1. gas-phase reaction MoCp2 + Si(OH)(NH2)3 → MoH(OSi(NH2)3)Cp2, second reactant: a molecular model of a silanol on nitride; surface modeled: silicon nitride: ωB97X-D3(BJ) r_H–O (broken bond, product geometry) 2.43 Å, BO_Mayer(H–O) of the broken bond in the product 0.00, Mo-H distance in the product (new bond) 1.65 Å, BO_Mayer(Mo–H) of the new bond in the product 0.82, Mo-O distance in the product (new bond) 2.05 Å, BO_Mayer(Mo–O) of the new bond in the product 0.65
2. product complex of the gas-phase protolysis Rh(acac)(cod) + HN(CH3)2 → Rh(N(CH3)2)(cod) + Hacac, singlet; Hacac: acetylacetone (enol), acac: acetylacetonate, cod: 1,5-cyclooctadiene: ωB97X-D3(BJ) r(H–O) for the bond made in the reaction 1.00 Å, H-O Mayer bond order (bond formed by the reaction) 0.89